With LDA, we obtain for Al0.67Sc0.33N in the flat-layer P6_3/mmc-type hexagonal structure (planarity imposed), 8.33% of cation sites occupied by Ga (wz (0001) in-plane lattice, ε_∥ = -3%, 1 SQS, Al28Sc16Ga4N48) (remark: not checked against measurements) a ΔE relative to the wurtzite film of 434.1 meV per formula unit.
Calculations on AlN in the flat-layer P6_3/mmc-type hexagonal structure (planarity imposed), 8.33% of cation sites occupied by In (wz (0001) in-plane lattice, ε_∥ = +1%, 1 SQS, Al44In4N48) with PBEsol (remark: not checked against measurements) yield a ΔE relative to the wurtzite film of 363.0 meV per formula unit.
With HSE06 on r²SCAN+rVV10 geometries, we obtain for AlN in the flat-layer P6_3/mmc-type hexagonal structure (planarity imposed), 16.7% of cation sites occupied by Lu (wz (0001) in-plane lattice, ε_∥ = +1%, 1 SQS, Al40Lu8N48) (remark: not checked against measurements) a ΔE relative to the wurtzite film of 320.3 meV per formula unit.
With r²SCAN, we obtain for AlN in the flat-layer P6_3/mmc-type hexagonal structure (planarity imposed), 16.7% of cation sites occupied by Gd (wz (0001) in-plane lattice, ε_∥ = 0%, 1 SQS, Al40Gd8N48) (remark: not checked against measurements) a ΔE relative to the wurtzite film of 430.1 meV per formula unit.
Calculations on layered hexagonal (held flat) GaN with Y on 33.3% of the cation sites (clamped to the wurtzite phase's (0001) plane at +2% biaxial strain, one quasi-random Ga32Y16N48 cell) with HSE06 on r²SCAN+rVV10 geometries (remark: not checked against measurements) yield a ΔE relative to the wurtzite film of 257.8 meV per formula unit.
Calculations on AlN in the flat-layer P6_3/mmc-type hexagonal structure (planarity imposed), 33.3% of cation sites occupied by Gd (wz (0001) in-plane lattice, ε_∥ = +2%, 1 SQS, Al32Gd16N48) with r²SCAN+rVV10 (remark: not checked against measurements) yield a ΔE relative to the wurtzite film of 281.1 meV per formula unit.
Calculations on GaN in the flat-layer P6_3/mmc-type hexagonal structure (planarity imposed), 25% of cation sites occupied by Sc (wz (0001) in-plane lattice, ε_∥ = +1%, 1 SQS, Ga36Sc12N48) with HSE06 on r²SCAN+rVV10 geometries (remark: not checked against measurements) yield a ΔE relative to the wurtzite film of 340.4 meV per formula unit.
With r²SCAN+rVV10, we obtain for Al0.75Sc0.25N in the flat-layer P6_3/mmc-type hexagonal structure (planarity imposed), 8.33% of cation sites occupied by Ga (wz (0001) in-plane lattice, ε_∥ = +3%, 1 SQS, Al32Sc12Ga4N48) (remark: not checked against measurements) a ΔE relative to the wurtzite film of 126.2 meV per formula unit.
Calculations on GaN in the flat-layer P6_3/mmc-type hexagonal structure (planarity imposed), 16.7% of cation sites occupied by Y (wz (0001) in-plane lattice, ε_∥ = -2%, 1 SQS, Ga40Y8N48) with r²SCAN (remark: not checked against measurements) yield a ΔE relative to the wurtzite film of 506.0 meV per formula unit.
Calculations on AlN in the flat-layer P6_3/mmc-type hexagonal structure (planarity imposed), 33.3% of cation sites occupied by In (wz (0001) in-plane lattice, ε_∥ = +1%, 1 SQS, Al32In16N48) with LDA (remark: not checked against measurements) yield a ΔE relative to the wurtzite film of 444.7 meV per formula unit.
Calculations on layered hexagonal (held flat) Al0.67Sc0.33N with B on 8.33% of the cation sites (clamped to the wurtzite phase's (0001) plane at -3% biaxial strain, one quasi-random Al28Sc16B4N48 cell) with LDA (remark: not checked against measurements) yield a ΔE relative to the wurtzite film of 282.0 meV per formula unit.
Calculations on Al0.75Sc0.25N in the flat-layer P6_3/mmc-type hexagonal structure (planarity imposed), 16.7% of cation sites occupied by Y (wz (0001) in-plane lattice, ε_∥ = -3%, 1 SQS, Al28Sc12Y8N48) with r²SCAN (remark: not checked against measurements) yield a ΔE relative to the wurtzite film of 433.3 meV per formula unit.
Calculations on GaN in the flat-layer P6_3/mmc-type hexagonal structure (planarity imposed), 8.33% of cation sites occupied by B (wz (0001) in-plane lattice, ε_∥ = -2%, 1 SQS, Ga44B4N48) with LDA (remark: not checked against measurements) yield a ΔE relative to the wurtzite film of 568.7 meV per formula unit.
Calculations on Al0.75Sc0.25N in the flat-layer P6_3/mmc-type hexagonal structure (planarity imposed), 8.33% of cation sites occupied by La (wz (0001) in-plane lattice, ε_∥ = -2%, 1 SQS, Al32Sc12La4N48) with PBEsol (remark: not checked against measurements) yield a ΔE relative to the wurtzite film of 419.5 meV per formula unit.
Calculations on AlN in the flat-layer P6_3/mmc-type hexagonal structure (planarity imposed), 16.7% of cation sites occupied by Y (wz (0001) in-plane lattice, ε_∥ = -1%, 1 SQS, Al40Y8N48) with r²SCAN+rVV10 (remark: not checked against measurements) yield a ΔE relative to the wurtzite film of 466.1 meV per formula unit.
Calculations on GaN in the flat-layer P6_3/mmc-type hexagonal structure (planarity imposed), 33.3% of cation sites occupied by Sc (wz (0001) in-plane lattice, ε_∥ = +2%, 1 SQS, Ga32Sc16N48) with r²SCAN+rVV10 (remark: not checked against measurements) yield a ΔE relative to the wurtzite film of 217.5 meV per formula unit.